Computed values

Ge(100)-(2×1):H,OH with one of each on every dimer and all OH along the same edge of the row, surface O atom (bonded to Ge, and to Ta of the adsorbate; level with the adsorbate-free surface's top heavy atom) beside the adsorbed product of the step O-H* + Ta(NMe2)5 → O-Ta(NMe2)4* + HNMe2, coverage 0.78 per nm² by PBEsol ΔSCF on r²SCAN+rVV10 geometries (remark: its lab check passed, but had no case like this; the product may have lower forms) -> core-level O 1s binding energy (from the vacuum level of the adsorbate-free surface, calibrated to one measured line) 534.49 eV
aminated monoclinic HfO2(001) (bridging NH2: 3.8 nm⁻², bridging OH: 3.8 nm⁻²), surface O atom (bonded to 2 Hf, and to W of the adsorbate; 0.2 Å below the adsorbate-free surface's top heavy atom) beside reacted WF6 (split into F5H2NW (with NH2 from the slab, on Hf and O) and F (on Hf)), coverage 0.95 per nm² by PBEsol ΔSCF on r²SCAN+rVV10 geometries (remark: its lab check passed, but had no case like this; the surface is metastable, as it has a lower form; other products may be lower) -> core-level O 1s binding energy (from the vacuum level of the adsorbate-free surface, calibrated to one measured line) 535.24 eV, core-level O 1s binding-energy shift (relative to the substrate's own line) 0.43 eV
(101) face of alpha-cristobalite SiO2 carrying 4.9 hydroxyls per square nanometre as single silanols, O atom (in BrHOSb; bonded to H and Sb; accepting an H bond from O, donating an H bond to O) of the adsorbed product of the step O-SbBr2* + H2O → O-SbBr(OH)* + HBr (earlier: SbBr3 binds at O-H and loses Br as HBr), coverage 0.61 per nm² by r²SCAN ΔSCF on r²SCAN+rVV10 geometries (remark: its lab check passed, but had no case like this; the product may have lower forms; less sure, as electrons probably drifted into a level that the hole pulls down) -> core-level O 1s binding energy (from the vacuum level of the adsorbate-free surface, calibrated to one measured line) 537.80 eV, core-level O 1s binding-energy shift (relative to the substrate's own line) -0.17 eV, final-state (screening) part of the O 1s shift (relative to the substrate's own line) -0.43 eV
amorphous InGaZnO4 with 6.9 OH per nm², surface O atom (bonded to Ga, and to Al of the adsorbate; accepting an H bond from O; 1.2 Å below the adsorbate-free surface's top heavy atom) beside the adsorbed product of the step O-H* + O-AlEt2* → (O)2AlEt* + C2H6 (earlier: AlEt3 monomer binds at O-H and loses Et as C2H6), coverage 0.86 per nm² by HSE06 ΔSCF on r²SCAN+rVV10 geometries (remark: its lab check passed, but had no case like this; one small patch, and a learned potential made the glass; the surface is metastable, as it has a lower form; the product may have lower forms) -> core-level O 1s binding energy (from the vacuum level of the adsorbate-free surface, calibrated to one measured line) 534.35 eV, core-level O 1s binding-energy shift (relative to the substrate's own line) -0.19 eV
Ir(111), with a quarter layer of O in fcc hollows (2×2), surface O atom (bonded to 3 Ir, and to Si of the adsorbate; 0.3 Å above the adsorbate-free surface's top heavy atom) beside intact adsorbed SiBr4, coverage 0.98 per nm² by RPBE ΔSCF on r²SCAN+rVV10 geometries (remark: its lab check passed, but had no case like this; at best metastable, as a reacted form is lower) -> core-level O 1s binding energy (from the Fermi level, calibrated to one measured line) 530.30 eV
clean Pd(111) surface, O atom (bonded to Ru, and to Pd of the surface; one of 3 alike) of intact adsorbed RuO4, coverage 0.95 per nm² by r²SCAN ΔSCF on r²SCAN+rVV10 geometries (remark: its lab check passed, but had no case like this) -> core-level O 1s binding energy (from the Fermi level, calibrated to one measured line) 529.55 eV
hydroxylated monoclinic ZrO2(-111), with 4.5 bridging OH per nm², surface O atom (bonded to H and Zr, and to P of the adsorbate; 0.5 Å above the adsorbate-free surface's top heavy atom) beside reacted PCl3 (split into ClP (on O) and 2 × Cl (on Zr)), coverage 0.75 per nm² by r²SCAN ΔSCF on r²SCAN+rVV10 geometries (remark: its lab check passed, but had no case like this; other products may be lower) -> core-level O 1s binding energy (from the vacuum level of the adsorbate-free surface, calibrated to one measured line) 537.78 eV, core-level O 1s binding-energy shift (relative to the substrate's own line) 3.11 eV, initial-state part of the O 1s shift (relative to the substrate's own line) 1.98 eV, final-state (screening) part of the O 1s shift (relative to the substrate's own line) 1.13 eV
pristine (010) facet of β-phase Ga2O3, surface O atom (bonded to 2 Ga, and to Zr of the adsorbate; 0.1 Å below the adsorbate-free surface's top heavy atom; one of 2 alike) beside reacted ZrCl4 (split into Cl3Zr (on Ga and O) and Cl (on Ga)), coverage 0.73 per nm² by PBEsol ΔSCF on r²SCAN+rVV10 geometries (remark: its lab check passed, but had no case like this; the surface is metastable, as it has a lower form; other products may be lower) -> core-level O 1s binding energy (from the vacuum level of the adsorbate-free surface, calibrated to one measured line) 536.11 eV, core-level O 1s binding-energy shift (relative to the substrate's own line) -0.31 eV
clean anatase TiO2(101) surface, O atom (bonded to C; one of 4 alike) of intact adsorbed Mo(CO)6, coverage 0.86 per nm² by PBEsol ΔSCF on r²SCAN+rVV10 geometries (remark: its lab check passed, but had no case like this) -> core-level O 1s binding energy (from the vacuum level of the adsorbate-free surface, calibrated to one measured line) 539.43 eV, core-level O 1s binding-energy shift (relative to the substrate's own line) 3.76 eV
amorphous Al2O3 between W(110) electrodes with 6.2 more O per nm², O atom (bonded to 3 Al at 1.82 to 1.88 Å; 2.8 Å from the defect's centre; 3.3 Å into the amorphous Al2O3 from the electrode's outer plane) at interstitial O (1.3 Å outside the electrode's outer plane) in a stack by r²SCAN ΔSCF (remark: atoms' shifts narrowly missed their lab check; one small model of the interface; the stack has a lower, rebuilt form; the oxide's binding energies are probably too high) -> core-level O 1s binding energy (from the Fermi level, calibrated to one measured line) 531.64 eV
amorphous SiO2 between TiN(001) electrodes with 1.7 more O per nm², O atom (bonded to 1 Si at 1.62 Å and 1 La at 2.20 Å with an angle of 149°; bonded to the added La; 3.7 Å into the amorphous SiO2 from the electrode's outer plane) at La on Si's site (2.9 Å into the amorphous SiO2 from the electrode's outer plane) in a stack by PBEsol ΔSCF on r²SCAN geometries (remark: atoms' shifts narrowly missed their lab check; one small model of the interface; atoms move off their sites; the oxide's binding energies are probably too high) -> core-level O 1s binding energy (from the Fermi level, calibrated to one measured line) 530.66 eV
hydroxylated w-ZnO(0001) with a bridging OH coverage of 5.6 nm⁻², surface O atom (bonded to H and 2 Zn; donating an H bond to O; 0.1 Å above the adsorbate-free surface's top heavy atom) beside the adsorbed product of the step O-H* + Ga(NMe2)3 → O-Ga(NMe2)2* + HNMe2, coverage 0.92 per nm² by PBEsol ΔSCF on r²SCAN+rVV10 geometries (remark: its lab check passed, but had no case like this; the slab has an unscreened polarization field; the slab's own field lowers the top's lines by roughly 0.2 eV against the substrate's; the product may have lower forms; less sure, as electrons probably drifted into a level that the hole pulls down) -> core-level O 1s binding energy (from the vacuum level of the adsorbate-free surface, calibrated to one measured line) 533.63 eV, core-level O 1s binding-energy shift (relative to the substrate's own line) 0.11 eV